First-principles data

ScZrP2 [R-3m], (11-20) surface, 9.2 Å film
functional: HSE06
mean density of states in a window of roughly ±0.2 eV centred on E_F: 0.243 states/eV per atom

Mg4Au3As (10-10) surface [R-3m, no. 166], 4.0 Å thin film
functional: HSE06
mean density of states in a window of roughly ±0.2 eV centred on E_F: 0.223 states/eV per atom

CuPSe (001) surface [Pnma, no. 62], 10.7 Å thin film
functional: r2SCAN+SOC
mean density of states in a window of roughly ±0.2 eV centred on E_F: 0.476 states/eV per atom

ScAu5 (10-10) surface [P-62m, no. 189], 13.0 Å thin film
functional: HSE06
mean density of states in a window of roughly ±0.2 eV centred on E_F: 0.347 states/eV per atom

CeRh2B2C (100) surface [I4/mmm, no. 139], 3.8 Å thin film
functional: BEEF-vdW
remark: doubtful: the average over energy may be far from the value at the Fermi level itself, and can even change the other way
mean density of states in a window of roughly ±0.2 eV centred on E_F: 2.251 states/eV per atom

NbCrN [P4/nmm], (110) surface, 10.6 Å film
functional: optB88-vdW
mean density of states in a window of roughly ±0.2 eV centred on E_F: 0.467 states/eV per atom

Sn3Ge5C2 [Imm2, no. 44]
functional: MS-B86bl
mean density of states in a window of roughly ±0.2 eV centred on E_F: 0.159 states/eV per atom

Mg2Eu, (10-10)-oriented slab, ~11 Å thick, outermost Eu replaced by Y
functional: HSE06
mean density of states in a window of roughly ±0.2 eV centred on E_F: 0.702 states/eV per atom
spin polarization near the Fermi level: 8.54 %
maximum spin magnetic moment on a single atom: 7.147 μB

V4AgS8 (001) surface [I-4m2, no. 119], 4.8 Å thin film
functional: r2SCAN+D3(BJ)
mean density of states in a window of roughly ±0.2 eV centred on E_F: 0.564 states/eV per atom
spin polarization near the Fermi level: 100 %
maximum spin magnetic moment on a single atom: 1.350 μB

Ti2Te3 [C2/m], (100) surface, 18.0 Å film
functional: PBEsol
mean density of states in a window of roughly ±0.2 eV centred on E_F: 0.835 states/eV per atom

Fe5CoNi4 [P4/m], (101) surface, 8.9 Å film
functional: HISS
remark: doubtful: the cells may be in different spin or electronic states, so their differences needn't come from the stated change
mean density of states in a window of roughly ±0.2 eV centred on E_F: 0.132 states/eV per atom
spin polarization near the Fermi level: 72.11 %
maximum spin magnetic moment on a single atom: 3.351 μB

RhNiCu2 (100) surface [I-4m2, no. 119], 3.6 Å thin film
functional: PBEsol
mean density of states in a window of roughly ±0.2 eV centred on E_F: 1.196 states/eV per atom
spin polarization near the Fermi level: -37.92 %
maximum spin magnetic moment on a single atom: 0.479 μB